We ran SevenNet-l3i5 (machine-learned potential) on Cd₄SnS₃Te₂ (I4mm) (remark: doubtful: it relaxed to a cell whose proportions differ from the given one's by over 8%) and found that its min. optical phonon freq. at Γ (imag. as negative) is -57.58 cm-1.